Calculated properties

Compound & System & Theory & Remark & Result \\
\hline
rutile-structured TiO2 with Y-for-Ti and F-for-O substitutions (2 and 2, respectively, per 8-f.u. supercell) & lowest-energy configuration found, relaxed to zero stress, space group P1, parent rutile axes with a ≤ b & r2SCAN+rVV10 & not checked against measurements; the rutile cell is partly reconstructed & length of lattice vector a 4.816 Å; b 4.871 Å; cell length c 3.053 Å; volume per f.u. 35.53 Å3; maximum deviation from 90° of the angles between lattice vectors 7.1 degrees \\
gaseous AsHEt⁺ & singlet, cation of: ethylhydridoarsenic & ωB97X-D3(BJ) & - & Hirshfeld atomic charge of As 0.54 e; net Hirshfeld charge on the single-atom hydrogen ligand of the central arsenic 0.05 e; ethyl ligand charge (Hirshfeld) 0.41 e \\
glassy Ga2O3 & O atom (neighbours Ga at 1.85 Å (which has 4 O), Ga at 1.89 Å (4 O), Ga at 1.96 Å (5 O); 3.46 Å from the defect) at an O vacancy holding one H (charge 0; as H on metal; the missing O was bonded to 3 Ga; nearest metals Ga at 1.6 Å, Ga at 2.0 Å, Ga at 2.1 Å, Ga at 3.3 Å and Ga at 3.4 Å) & HSE06 on r2SCAN geometries & not checked against measurements; a learned potential made the glass; this form is never the stable one in HSE06 & Fermi contact coupling A_iso of ¹⁷O -57.8 MHz; ¹⁷O hyperfine principal value (smallest in magnitude) -50.2 MHz; principal ¹⁷O hyperfine coupling constant of intermediate magnitude -50.4 MHz; principal value of A(¹⁷O) with the largest magnitude -72.8 MHz \\
gas-phase dissociative ionization e⁻ + SiMe2(OSiMe3) → SiMe2⁺ + OSiMe3 + 2 e⁻ & - & ωB97M-V//ωB97X-D3(BJ) & not checked against measurements & thermochemical threshold at 0 K 12.15 eV \\
pair of neutral He and I atoms in vacuum & lowest-energy state found, with respect to the isolated atoms & scalar-relativistic Hartree-Fock & not checked against measurements & pair potential V(r) at r = 0.1 Å 7091.3 eV; pair potential V(r) at r = 0.125 Å 4906.7 eV; pair potential V(r) at r = 0.15 Å 3591.1 eV; pair potential V(r) at r = 0.2 Å 2151.1 eV; pair potential V(r) at r = 0.25 Å 1387.3 eV; pair potential V(r) at r = 0.3 Å 928.4 eV \\
Mo(110) with a (2×1) array of threefold-coordinated O adatoms at a coverage of 0.5 ML & tricarbonyl(2,3-dimethylbutadiene)ruthenium adsorbed, lateral cell area: 1.12 nm² & r2SCAN+rVV10 & includes a rearrangement of the surface & d(C_ads–Mo_surf), shortest 2.07 Å; d(O_ads–Mo_surf), shortest 2.15 Å; maximum C-O bond elongation upon adsorption 17 %; q_Bader of the adsorbed molecule -1.44 e \\
amorphous SiO2 with 4.1 OH per nm² & reaction O-H* + SiMe3(NC4H8) → O-SiMe3* + pyrrolidine (first ligand exchange), 1.45 nm² cell & rev-vdW-DF2//r2SCAN+rVV10 & r2SCAN+rVV10 missed its lab check on barriers; a barrierless path may exist; one patch of a glass that a learned potential made; the saddle covers only part of the step & barrier height with respect to an intermediate 0.59 eV; E_TS − E(separated reactants) -0.66 eV; reverse activation energy from the adsorbed products 1.14 eV; overall kinetic barrier for reaction and desorption (largest cumulative climb between any state and a later one) 0.91 eV \\
gold film strained to the in-plane lattice constant of bare TaC(100) & - & DFT-PBEsol & the same calculation in r2SCAN+rVV10 missed its lab check on wetting & wetting energy per atom for monolayer 1 (relative to unstrained bulk metal, negative if wetting is favorable) 0.73 eV; ΔE_f (ML 2) per atom vs. unstrained bulk metal -0.34 eV; ΔE_f (ML 3) per atom vs. unstrained bulk metal -0.01 eV; first-monolayer wetting energy per unit area relative to the bulk metal (negative = wetting) 1.18 J/m^2; per-atom atomization energy of the first adsorbed monolayer, to free atoms and the bare substrate 3.00 eV \\
clean copper (111) surface & MoO2Cl2 adsorbed on a full inhibitor layer of pyridine (bound by pyridine → C5H4N* + ½ H2; 4.7 per nm²), less one molecule per cell,, lateral cell area: 1.48 nm² & transition-state theory on optB88-vdW//r2SCAN+rVV10 & not checked against measurements; the inhibitors move aside, over an unknown barrier; with estimated vibrations & activation energy for molecular desorption from the Arrhenius equation at 400 °C 1.21 eV; base-10 logarithm of the rate constant for desorption of the intact molecule in s⁻¹ at 250 °C 5.7; base-10 logarithm of the rate constant for desorption of the intact molecule in s⁻¹ at 400 °C 8.4; base-10 logarithm of the rate constant for desorption of the intact molecule in s⁻¹ at 550 °C 10.0 \\
intermediate of the gas-phase silylation Ir(acac)(cod) + Si2H6 → Ir(SiH3)(cod) + SiH3OC(CH3)(CHC(CH3)(O)) & singlet, whose only reacting bonds are the old Ir-O and the new Ir-Si; acac: acetylacetonate, cod: 1,5-cyclooctadiene & ωB97X-D3(BJ) & - & separation of the silicon and oxygen atoms between which the reaction forms a bond 2.80 Å; Mayer bond order for the silicon–oxygen bond established in the course of the reaction 0.03 \\
a rearranged form of hydroxylated hexagonal La2O3(0001), with OH, after replacing 10.0 OH per nm² by Cl & 1.20 nm² cell & r2SCAN+rVV10 & a rebuilt layer, which a real surface needn't reach & highest occupied energy level in the top half of the slab with respect to vacuum -7.12 eV; E_LUMO − E_vac for the upper half of the slab -2.59 eV \\
the aqueous cleavage of the Si-O bond of SiF2-O in the ring SiF2O(SiH2O)2 (a cluster model of strained SiO2) by water (helped by H3PO4) & 3 further explicit waters, etchant at 1 mol/L, associative path & r2SCAN-D4/SMD//B3LYP-D4 & this method missed its lab check; the change with temperature is unreliable & lg(k/s⁻¹) per bond from Eyring theory at 80 °C and c(etchant) = 1 mol/L 4.2; lg(k/s⁻¹) per bond from Eyring theory at 160 °C and c(etchant) = 1 mol/L 3.8 \\
gaseous Ni(C7H14NS2)2 (C7H14NS2 has SMILES CCCN(CCC)C(=S)[S-]) & from the crystal with space group P-1, 2 formula units per primitive cell, an ordered model of a disordered crystal & r2SCAN on an unrelaxed geometry taken from a crystal & - & energy of the S = 1 state relative to the S = 0 state 98 kJ/mol \\
amorphous Al2O3 with 7.2 OH per nm² & reaction Mo(CO)6 → Mo(CO)5* + CO at a full inhibitor layer of 2,2,6,6-tetramethyl-3,5-heptanedione (enol) (bound by Hthd + OH* → C11H19O2* + H2O; 1.8 per nm²), 1.11 nm² cell, gas at 10 Pa & transition-state theory on r2SCAN+rVV10 & not checked against measurements; a structure isn't fully relaxed; from a constrained structure, not a true saddle; one patch of a glass that a learned potential made; the final products' energy is unknown; the slab has a lower form; with estimated vibrations & log10 of the net turnover frequency in s⁻¹ at 150 °C, neglecting competing reactions -52.7; log10 of the net turnover frequency in s⁻¹ at 250 °C, neglecting competing reactions -42.7; log10 of the net turnover frequency in s⁻¹ at 350 °C, neglecting competing reactions -35.9 \\
clean tungsten (110) surface & (cyclopentadienyl)tris(dimethylamido)hafnium adsorbed on a full inhibitor layer of butanal (bound by butanal → C4H7O* + ½ H2; 4.0 per nm²), lateral cell area: 1.48 nm² & r2SCAN+rVV10 & - & smallest separation between an H atom of the molecule and an O atom of an inhibitor 2.44 Å; Hf height of the precursor above the pristine layer's top heavy atom 2.9 Å; q_Bader of the adsorbed molecule 0.01 e \\
H2O2 on Ta-ended bare θ-TaN(0001) & coverage 1.12 per nm², reacted: split into 2 × OH (on Ta), 1 O-O bond opened & r2SCAN+rVV10 & the surface is metastable, as it has a lower form & Bader net charge of the original adsorbate -1.41 e; Δφ upon adsorption -1.15 eV \\
freestanding (100)-oriented ZrO2 thin film 4 cation layers thick, cut from the ferroelectric orthorhombic Pca2_1 phase & polarization axis c, lattice free to relax in plane, areas based on the as-cleaved geometry, adsorbate-free & HSE06 on r2SCAN+rVV10 geometries & this method missed its lab check; the k-mesh can miss a band edge & bulk-referenced IP of the surface with the higher vacuum energy 9.08 eV; ionization energy (IE) from the bulk VBM to the lower of the two faces' vacuum levels 8.66 eV \\
an adlayer of SiF on Ir(111) & 1.03 nm² cell & r2SCAN+rVV10//rev-vdW-DF2 & - & mean energy of formation per adspecies at a surface density of 1.0 nm⁻², relative to HF(g), SiH4(g) and H2(g) -3.64 eV; mean energy of formation per adspecies at a surface density of 3.9 nm⁻², relative to HF(g), SiH4(g) and H2(g) -3.56 eV; mean energy of formation per adspecies at a surface density of 5.8 nm⁻², relative to HF(g), SiH4(g) and H2(g) -3.48 eV; mean energy of formation per adspecies at a surface density of 7.8 nm⁻², relative to HF(g), SiH4(g) and H2(g) -3.32 eV; mean energy of formation per adspecies at a surface density of 9.7 nm⁻², relative to HF(g), SiH4(g) and H2(g) -3.12 eV; mean energy of formation per adspecies at a surface density of 10.7 nm⁻², relative to HF(g), SiH4(g) and H2(g) -2.95 eV \\
Si–N bond cleavage in Si(OSiH3)2(OH)-NHSiH3 (silicon oxynitride cluster model) via acid hydrolysis with H3O⁺ in water & 3 added explicit waters, c(etchant) = 1 mol/L, along the associative path & r2SCAN-D4/SMD//B3LYP-D4 & this method missed its lab check & free energy of the pre-reaction complex with respect to the isolated reactants at 25 °C 29.8 kJ/mol; Gibbs energy of activation Δ‡G for TS1 measured from the isolated reactants (formation of the Si-O bond, 25 °C) 49.7 kJ/mol; ΔG(separated reactants → intermediate adduct) at 25 °C 29.7 kJ/mol; Gibbs energy of the Si–N cleavage/H-transfer transition state TS2 at 25 °C relative to the reactants at infinite separation 42.4 kJ/mol; relative Gibbs energy of the post-reaction complex (25 °C, separated reactants as zero) -29.8 kJ/mol \\
amorphous In-Ga-Zn oxide (In:Ga:Zn = 1:2:1) & Ga atom (bonded to 4 O; to 5 O without the defect; 3.72 Å from the defect) at interstitial H (charge +1; as a hydroxyl; nearest metals Zn at 2.5 Å, Zn at 2.5 Å, Zn at 2.5 Å, Ga at 3.2 Å and Ga at 3.2 Å) & LAK on r2SCAN geometries & such values missed their lab check; a learned potential made the glass & gallium-71 quadrupolar coupling C_Q 26.0 MHz \\
reaction of adsorbed NH with adsorbed O to give adsorbed OH and adsorbed N on the Si-terminated (10-12) surface of TaSi2 & - & RPBE//rev-vdW-DF2 & not checked against measurements; the surface itself rearranges & ΔE_rxn (species adsorbed separately) 0.86 eV \\
otherwise clean Si(001)-2×1 & reaction GeH2* → GeH* + H* (decomposition of an adsorbed fragment; the group's H moves to a surface Si atom that is bonded to its site) bridging neighbouring atoms of two dimers in one row (Si and Si), 2.36 nm² cell & transition-state theory on RPBE//r2SCAN+rVV10 & r2SCAN+rVV10 missed its lab check on barriers; a state with two lone dangling bonds may have a lower, spin-polarized form & log10 of k in 1/s for the activated step at a temperature of 400 °C 9.2; log10 of k in 1/s for the activated step at a temperature of 600 °C 10.1; log10 of k in 1/s for the activated step at a temperature of 800 °C 10.7; log10 of k in 1/s for the activated step at a temperature of 1000 °C 11.1 \\
a-InGaZnO4 model prepared by cooling at 270 K/ps & O vacancy (charge +1; the missing O was bonded to 2 In and 1 Ga; nearest metals Ga at 2.0 Å, In at 2.3 Å, In at 2.6 Å, Zn at 2.8 Å and In at 3.1 Å) & LAK on r2SCAN geometries & not checked against measurements; a learned potential made the glass; this form is never the stable one in HSE06 & RMS field spread σ_B of the whole In, Ga and H EPR hyperfine pattern about its center of gravity 105.3 mT; standard deviation of the complete electron paramagnetic resonance line shape from hyperfine coupling to all indium, gallium and hydrogen nuclei but the single largest contributor 42.4 mT; spin delocalization (participation ratio, fraction of the ~170-atom cell) 0.085 \\
CH3CH2CH2/t-MoSi2(112) (Si-terminated) & - & rev-vdW-DF2 & - & shortest C–Si bond length between adsorbate and surface 1.92 Å; r(C–C) within the adsorbate 1.53 Å \\
*SiH3I → *SiH3 + *I on C54-TiSi2(111) (Si-terminated) & - & harmonic transition-state theory on rev-vdW-DF2 & this method missed its lab check on barriers; it probably has a faster way to split & lg(k_rev/s⁻¹) at 300 °C, site-normalised, unit coverages 4.7; log10 of the probability of reaction per surface impingement from the gas at 300 °C -2.4 \\
bare NiAl(110) surface & surface Al atom (bonded to 6 Ni and 4 Al, and to Cl of the adsorbate; level with the adsorbate-free surface's top heavy atom; one of 2 alike) beside reacted SiMe2Cl2 (split into C2H6ClSi (on Al and Ni) and Cl (on Al and Ni)), 1.08 nm⁻² coverage & RPBE ΔSCF on r2SCAN+rVV10 geometries & its lab check passed, but had no case like this; its calibration, in a metal, may not carry over; other products may be lower & Al 2p3/2 BE (vs. E_F, one-point calibration to experiment) 72.94 eV \\
a-InZnO (In:Zn = 1:3) & In atom (bonded to 6 O; 3.95 Å from the defect) at an O vacancy holding two H (charge +2; as one H on metal and a hydroxyl; the missing O was bonded to 1 In and 3 Zn; nearest metals Zn at 2.0 Å, Zn at 2.3 Å, Zn at 2.4 Å, In at 2.4 Å and Zn at 3.2 Å) & DFT (r2SCAN) & such values missed their lab check, which had only other elements; a learned potential made the glass & C_Q (e²qQ/h) of ¹¹⁵In -127 MHz; EFG asymmetry parameter η 0.25 \\
process Si(OH)2(CH3)(OSiH3) + NH2OH → Si(OH)2(CH3)(ONH2) + SiH3(OH) in the aqueous phase & 1 mol dm⁻³ in pure water, undissociated forms, no explicit solvent & ωB97M-V/C-PCM//B3LYP-D4 & checked against only a few measurements & free energy of reaction ΔG_r (T = 25 °C) 21.9 kJ/mol \\
pair of neutral P and Tl atoms in vacuum & lowest state found, φ defined by V(r) = (Z_1Z_2e²/4πε_0r)φ(r) & scalar-relativistic r2SCAN & not checked against measurements; lacks spin-orbit coupling, which matters here & interatomic screening function at 1.6 Å separation 0.000860; interatomic screening function at 1.8 Å separation 0.000299; interatomic screening function at 2 Å separation 1.83e-05; interatomic screening function at 2.2 Å separation -0.000149; interatomic screening function at 2.4 Å separation -0.000221 \\
gas-phase reaction HfCpCl3 + Si(CH3)(OSiH3)3 → Hf(CH3)Cl3 + Si(OSiH3)3(cyclo[CHCHCHCHCH]) & second reactant: a molecular model of a methyl; surface modeled: a low-k organosilicate & PBE0-D3(BJ)//ωB97X-D3(BJ) & not checked against measurements & ΔH_r(T = 298 K) 178.6 kJ/mol \\
gas-phase reaction cyclo[CH2CH2CH2CH2CH2] → cyclo[CH2CH2CH2CHCH] + H2 & - & ωB97M(2)//PBE0-D3(BJ) & not checked against measurements & ΔH_r(T = 298 K) 116.8 kJ/mol \\
pair of neutral C and Bi atoms in vacuum & lowest-energy state found, with respect to the isolated atoms & scalar-relativistic MP2 & not checked against measurements & pair potential V(r) at r = 0.3 Å 3238.1 eV; pair potential V(r) at r = 0.35 Å 2197.0 eV; pair potential V(r) at r = 0.4 Å 1546.6 eV; pair potential V(r) at r = 0.45 Å 1122.4 eV; pair potential V(r) at r = 0.5 Å 831.4 eV; pair potential V(r) at r = 0.6 Å 472.2 eV \\